the reaction Ru(MeCp)2(g) + 24 N2O(g) → Ru(s) + 12 CO2(g) + 7 H2(g) + 24 N2(g) was studied in rev-vdW-DF2 (remark: this method missed its lab check, putting depositions too far uphill), where its electronic contribution to the reaction energy equals -53.92 eV, its ΔrG at 200 °C, pi = 1 bar for every gas equals -68.26 eV, its ΔrG at 300 °C, pi = 1 bar for every gas equals -70.77 eV and its ΔrG at 400 °C, pi = 1 bar for every gas equals -73.35 eV.
An O atom (bonded to 2 Zr at 2.05 to 2.37 Å and 2 Hf at 2.17 to 2.30 Å; 5.6 Å into the amorphous Hf0.5Zr0.5O2 from the interface) in a stack of amorphous Hf0.5Zr0.5O2 film on amorphous SiO2 was studied in r2SCAN ΔSCF on HSE06 geometries (remark: atoms' shifts narrowly missed their lab check; one small model of the interface), where its oxygen 1s binding energy minus its average over the interior of the amorphous Hf0.5Zr0.5O2 layer equals -0.04 eV.